First-principles data

Sr5CaAg4Zn2 (C2/m), at 8 GPa by SevenNet-0 (machine-learned potential) (remark: without LO-TO splitting) → maximum zone-center phonon frequency (no LO-TO splitting) 175 cm⁻¹
SrCd$_2$Ag$_3$ (#191) by MACE-MPA-0 (machine-learned potential) (remark: without LO-TO splitting) → maximum zone-center phonon frequency (no LO-TO splitting) 149 cm⁻¹
Fe$_3$PtPd$_2$ (#65) by DFT-r2SCAN (remark: without LO-TO splitting) → maximum zone-center phonon frequency (no LO-TO splitting) 246 cm⁻¹
MnAu2 (I4/mmm), on the lattice of TiAu2 by MACE-MPA-0 (machine-learned potential) (remark: without LO-TO splitting) → maximum zone-center phonon frequency (no LO-TO splitting) 160 cm⁻¹
HfIr2Ga (I4/mmm), -2.4% biaxial strain in the (001) plane by DFT-HSE06 (remark: without LO-TO splitting) → maximum zone-center phonon frequency (no LO-TO splitting) 217 cm⁻¹
Sn4S5 (I4/m), +2.4% biaxial strain in the (110) plane by HSEsol (remark: doubtful: the cells may differ in a second way, such as a distortion that only some of them made, so their differences needn't come from the stated change; without LO-TO splitting) → maximum zone-center phonon frequency (no LO-TO splitting) 263 cm⁻¹
PtAl$_4$ (#139) by EAM (force field) (remark: without LO-TO splitting) → maximum zone-center phonon frequency (no LO-TO splitting) 302 cm⁻¹
Pd2AlGa (P4/mmm) by PET-OMat-S (machine-learned potential) (remark: without LO-TO splitting) → maximum zone-center phonon frequency (no LO-TO splitting) 233 cm⁻¹
Ca2CdO3 (Immm) by DFT-r2SCAN (remark: without LO-TO splitting) → maximum zone-center phonon frequency (no LO-TO splitting) 739 cm⁻¹
CsK3H4 (I4/mmm), +1.6% biaxial strain in the (001) plane by DFT-PBEsol (remark: without LO-TO splitting) → maximum zone-center phonon frequency (no LO-TO splitting) 697 cm⁻¹
CdHg$_2$Te$_3$ (#119) by DFT-PBEsol (remark: without LO-TO splitting) → maximum zone-center phonon frequency (no LO-TO splitting) 145 cm⁻¹
La2Co2Al (Immm) by DFT-HSE06 (remark: without LO-TO splitting) → maximum zone-center phonon frequency (no LO-TO splitting) 305 cm⁻¹